Within HSE06+SOC, electrons in MgHfNi2Bi2 (I-42d) is found to have a Seebeck coefficient at 600 K (doping 1e+18 per cm³) of 10 μV/K, a Seebeck coefficient at 600 K (doping 1e+19 per cm³) of -251 μV/K, a Seebeck coefficient at 600 K (doping 1e+20 per cm³) of -292 μV/K and a Seebeck coefficient at 600 K (doping 1e+21 per cm³) of -119 μV/K. AuInSnSe3 (#63) was studied in r2SCAN+SOC (remark: The undoped crystal's own electrons and holes change the coefficient by 10 μV/K or more up to 10¹⁹ per cm³ at 600 K and up to 10¹⁹ at 900 K, and the second set's often at heavier doping and lower temperature too. Those values hang on the gap, and on giving electrons and holes the same relaxation time. r2SCAN usually makes a gap too narrow. HSE06 gives these bands a gap of 0.63 eV), where its undoped conductivity over relaxation time (a, 300 K) equals 0.0022 ×10¹⁸ per Ω m s, its undoped conductivity over relaxation time (a, 600 K) equals 0.18 ×10¹⁸ per Ω m s, its undoped conductivity over relaxation time (a, 900 K) equals 0.99 ×10¹⁸ per Ω m s, its undoped conductivity over relaxation time (b, 300 K) equals 0.0029 ×10¹⁸ per Ω m s, its undoped conductivity over relaxation time (b, 600 K) equals 0.26 ×10¹⁸ per Ω m s and its undoped conductivity over relaxation time (b, 900 K) equals 1.4 ×10¹⁸ per Ω m s. Mg2ScTaO6 (#146) was studied in DFT-r2SCAN, where its elastic constant (C11) equals 314 GPa, its elastic constant (C12) equals 127 GPa, its elastic constant (C13) equals 102 GPa, its elastic constant (C33) equals 282 GPa, its elastic constant (C44) equals 94.6 GPa and its elastic constant (C14) equals 8.0 GPa. Within r2SCAN+SOC, holes in the valence band of Sr2Bi2O7 (#74) (remark: The undoped crystal's own electrons and holes change the coefficient by 10 μV/K or more up to 10¹⁸ per cm³ at 600 K and up to 10¹⁹ at 900 K, and the second set's often at heavier doping and lower temperature too. Those values, of which some even have their sign reversed, hang on the gap, and on giving electrons and holes the same relaxation time. r2SCAN usually makes a gap too narrow. HSE06 gives these bands a gap of 1.71 eV) is found to have a Seebeck coefficient at 900 K (doping 1e+18 per cm³) of -312 μV/K, a Seebeck coefficient at 900 K (doping 1e+19 per cm³) of 450 μV/K, a Seebeck coefficient at 900 K (doping 1e+20 per cm³) of 400 μV/K and a Seebeck coefficient at 900 K (doping 1e+21 per cm³) of 206 μV/K. Within r2SCAN+U, Ba3Co2RuO9 (#8) is found to have a mean phonon frequency (Ba) of 99 cm-1, a mean phonon frequency (Co) of 327 cm-1, a mean phonon frequency (Ru) of 264 cm-1 and a mean phonon frequency (O) of 405 cm-1. Conduction electrons in PdB2O4 (#122) was studied in HSE06+SOC, where its highest power factor over relaxation time (300 K) equals 5.7 ×10¹⁰ W/(m K² s), its highest power factor over relaxation time (600 K) equals 13 ×10¹⁰ W/(m K² s) and its highest power factor over relaxation time (900 K) equals 16 ×10¹⁰ W/(m K² s). CoPtF6 (R-3) was studied in r2SCAN+U, where its rms displacement along one axis at 298 K (Co) equals 0.084 Å, its rms displacement along one axis at 298 K (Pt) equals 0.075 Å and its rms displacement along one axis at 298 K (F) equals 0.109 Å. PtCr2O6 (Pnnm) was studied in r2SCAN+U, where its rms displacement at 298 K (O, a) equals 0.073 Å, its rms displacement at 298 K (O, b) equals 0.064 Å and its rms displacement at 298 K (O, c) equals 0.068 Å. Within r2SCAN+SOC, Sr2Cu2O5 (#55) (remark: The undoped crystal's own electrons and holes change the coefficient by 10 μV/K or more up to 10²¹ per cm³ at 300 K, up to 10²¹ at 600 K and up to 10²¹ at 900 K, and the second set's often at heavier doping and lower temperature too. Those values, of which some even have their sign reversed, hang on the overlap, and on giving electrons and holes the same relaxation time. r2SCAN can close a real gap. HSE06 gives these bands a gap of 0.29 eV) is found to have a undoped Seebeck coefficient with scattering by density of states (300 K) of -62 μV/K, a undoped Seebeck coefficient with scattering by density of states (600 K) of -90 μV/K and a undoped Seebeck coefficient with scattering by density of states (900 K) of -92 μV/K. Within DFT-HSE06, KCrS2 (R-3m) is found to have an electronic permittivity of 5.87, a refractive index of 2.42, a birefringence of 0.518, a reflectance below the gap of 0.173 and an electronic polarisability of 12.1 Å³ per formula unit. Within DFT-r2SCAN, SrMgAsF (#129) is found to have a nearest neighbours (Sr–F) of 2.50 Å and a nearest neighbours (Mg–As) of 2.66 Å. Within DFT-r2SCAN, ordered Cd0.5Zn0.5SiAs2 (#82) (at 300 K) is found to have a lattice thermal conductivity (a) of 11 W/(m K), a lattice thermal conductivity (b) of 11 W/(m K) and a lattice thermal conductivity (c) of 10 W/(m K).